H loss from BH$_{2}$N(C(CH$_{3}$)(NCH$_{3}$))(CH$_{3}$)* to give BHN(C(CH$_{3}$)(NCH$_{3}$))(CH$_{3}$)* + H* on the Ru(10$\bar{1}$1) facet by harmonic transition-state theory on RPBE//rev-vdW-DF2 (remark: a lower, chelated state may have been missed) -> log10 of the forward rate constant in s⁻¹ (200 °C) 12.1, log10 of the forward rate constant in s⁻¹ (300 °C) 12.3, log10 of the forward rate constant in s⁻¹ (400 °C) 12.5
reaction Rh(EtCp)(cod)* + O* → Rh(cod)* + cyclo[C(CH2CH3)CH(O)CHCHCH]* on Rh(100), cod: 1,5-cyclooctadiene by harmonic transition-state theory on rev-vdW-DF2 (remark: this method missed its lab check on barriers; an adsorbed state has a lower form, perhaps behind a barrier; only an estimate, as no saddle converged) -> log10 of the forward rate constant in s⁻¹ (200 °C, per site at unit coverages) 5.2, log10 of the forward rate constant in s⁻¹ (300 °C, per site at unit coverages) 6.6, log10 of the forward rate constant in s⁻¹ (400 °C, per site at unit coverages) 7.5
the reaction HCOOH* → COOH* + H* on Mo(110) precovered with 2.7 N(CH3)2 per nm², 1.12 nm² cell by harmonic transition-state theory on r2SCAN+rVV10//rev-vdW-DF2 (remark: the same calculation in rev-vdW-DF2 missed its lab check on clean surfaces' barriers) -> log10 of the forward rate constant in s⁻¹ (200 °C) 11.4, log10 of the forward rate constant in s⁻¹ (300 °C) 11.7, log10 of the forward rate constant in s⁻¹ (400 °C) 12.0, log10 of the backward rate constant in s⁻¹ (300 °C, per site at unit coverages) 3.6
the reaction IrO(chd)* → IrO* + chd* on Ir(100), chd: 1,3-cyclohexadiene by harmonic transition-state theory on optB88-vdW//rev-vdW-DF2 (remark: the same calculation in rev-vdW-DF2 missed its lab check on barriers; the barrier may be far too high, as the path may not begin at the reactant's lowest pose; DFT didn't follow the whole path; the saddle is mainly another motion than the bond's breaking) -> log10 of the forward rate constant in s⁻¹ (200 °C) -2.3, log10 of the forward rate constant in s⁻¹ (300 °C) 0.3, log10 of the forward rate constant in s⁻¹ (400 °C) 2.1, log10 of the backward rate constant in s⁻¹ (300 °C, per site at unit coverages) -10.1